First-principles data

r2SCAN run on double perovskite SmSr2SbO6 (remark: 4f moments left out) finished: net magnetization = 0.00 Bohr magnetons per atom
r2SCANh run on ZnH2O (space group #156) finished: net magnetization = 0.00 Bohr magnetons per atom
r2SCANh run on Sn7AlGa15NiO40 (space group #1) finished: net magnetization = 0.00 Bohr magnetons per atom
r2SCAN run on ReW2Si6 (space group #12) finished: net magnetization = 0.00 Bohr magnetons per atom
r2SCAN run on KAu3S2 (space group P-3m1) finished: net magnetization = 0.00 Bohr magnetons per atom
r2SCAN run on SnGeI4 (space group P2/m) finished: net magnetization = 0.00 Bohr magnetons per atom
r2SCAN run on Lu5CdSc5SiO18 (space group Pc) finished: net magnetization = 0.00 Bohr magnetons per atom
rev-vdW-DF2 run on Nb2O5 (space group Pmmn) finished: net magnetization = 0.00 Bohr magnetons per atom
r2SCAN run on BiGaO3 (space group R3c) finished: net magnetization = 0.00 Bohr magnetons per atom
r2SCAN run on Nb2Ti7N9 (space group #166) finished: net magnetization = 0.00 Bohr magnetons per atom
HSE06 run on Ca3Mg21Mn4O32 (space group Cmmm) finished: net magnetization = 0.00 Bohr magnetons per atom
r2SCAN run on KRbSi4O9 (space group #2) finished: net magnetization = 0.00 Bohr magnetons per atom
r2SCAN+rVV10 run on GeSi3 (space group P-4m2) finished: net magnetization = 0.00 Bohr magnetons per atom
PBEsol run on fergusonite NbYO4 (space group #15) finished: net magnetization = 0.00 Bohr magnetons per atom
r2SCAN run on SnSr2O4 (space group #138) finished: net magnetization = 0.00 Bohr magnetons per atom
HSE06 run on SnZnN2 (space group #156) finished: net magnetization = 0.00 Bohr magnetons per atom
r2SCAN run on Pt5YAs (space group #123) finished: net magnetization = 0.00 Bohr magnetons per atom
r2SCAN run on Ga12Ba32O (space group #1) finished: net magnetization = 0.05 Bohr magnetons per atom
r2SCANh run on PtNa3O4 (space group #13) finished: net magnetization = 0.00 Bohr magnetons per atom
r2SCAN run on MgSi2B12 (space group #36) finished: net magnetization = 0.00 Bohr magnetons per atom
r2SCAN+rVV10 run on Ni2Ba3Ge2S3 (space group #139) finished: net magnetization = 0.00 Bohr magnetons per atom
HSEsol run on ordered In0.2Al0.8N (space group #36) finished: net magnetization = 0.00 Bohr magnetons per atom
r2SCAN+rVV10 run on InAlBr6 (space group R3) finished: net magnetization = 0.00 Bohr magnetons per atom
r2SCAN+U run on Ni4MgO8 (space group #166) finished: net magnetization = 0.00 Bohr magnetons per atom